According to r²SCAN+rVV10, the Mo(110)/w-Al0.67Sc0.33N(0001)/Mo(110) capacitor in short circuit (8 cation planes thick, ordered alloy with zigzag chains of the rarer cation, bcc Mo strained to fit the film, single domain, with In in place of all the outermost cations at its top interface, polarized away from the top interface, at the interface that the polarization points away from) (remark: not checked against measurements; an interface reacted) has an areal density of N(film)–Mo(electrode) contacts of 37.4 per nm², a minimum d(N–Mo) across the interface (film N, electrode Mo) of 1.98 Å, an average N(film)–Mo(electrode) contact distance of 2.06 Å, an areal density of In(film)–Mo(electrode) contacts of 10.9 per nm², a minimum d(In–Mo) across the interface (film In, electrode Mo) of 2.86 Å and an average In(film)–Mo(electrode) contact distance of 3.34 Å.